Simulation summary

| Compound | Space group | Case | Functional | Energy cost of spin disorder [meV per spin] | Proportion of spin magnitude preserved under magnetic disorder [%] | Pressure of the spin-disordered paramagnetic state relative to the magnetically ordered state [GPa] |
|---|---|---|---|---|---|---|
| LiNi9O10 | P-1, No. 2 | transition: Curie | DFT-r2SCAN | 64 | 102 | 1.2 |